DFT results

Si(111) with one H on each top Si atom, etch step (*Si)2SiCl2 + HCl(g) → (*Si)SiCl3 + *SiH (HCl breaking the Si-Si back bond; once the site has reacted with 1 HCl), 1.15 nm² cell | HSE06-D3(BJ)//r2SCAN+rVV10 (remark: not checked against measurements) | adsorption energy before reaction (negative if bound): -0.25 eV | reaction energy (from the separated reactants to the product): -0.36 eV
amorphous SiO2 with 4.1 OH per nm², etch step (*O)3Si(OH) + HF(g) → (*O)3SiF + H2O(g) (HF replacing OH), at a site where one Si atom starts bonded to O at 1.59, O at 1.61, O at 1.64, O at 1.65 Å, 1.45 nm² cell | ωB97M-V//r2SCAN+rVV10 (remark: not checked against measurements; one patch of a glass that a learned potential made; one site of one small amorphous model; the surface is metastable, as it has a lower form) | adsorption energy before reaction (negative if bound): -0.62 eV | reaction energy (from the separated reactants to the separated products): -0.17 eV | reaction energy (from the separated reactants to the separated products, at the best site found): -0.29 eV | reaction energy (from the separated reactants to the adsorbed products, before desorption): -0.81 eV | desorption energy of the gaseous product: 0.64 eV
otherwise H-covered Si(110), reaction Si2H6(g) → Si2H5* + H* (dissociative adsorption; Si2H5 goes to the Ge atom and H to the Si atom) at two bonded surface atoms (bare Si and bare Ge), 1.25 nm² cell | RPBE//r2SCAN+rVV10 (remark: not checked against measurements) | adsorption energy before reaction (negative if bound): 0.23 eV | reaction energy (from the separated reactants to the product): -1.20 eV